1. Ta$_2$NbVO$_{10}$ (Pm, #6): PBEsol (remark: doubtful) hole effective mass m$_h$* harmonically averaged over directions 3.077 mₑ
2. ZrGeO4 (I41/a): GLLB-SC (remark: doubtful) hole effective mass m$_h$* harmonically averaged over directions 1.402 mₑ
3. ZnIn$_2$Se$_2$Te$_2$ (C2, #5): PBEsol hole effective mass m$_h$* harmonically averaged over directions 0.151 mₑ
4. HfSiO$_4$ (P2$_1$/m, #11): r2SCAN hole effective mass m$_h$* harmonically averaged over directions 2.350 mₑ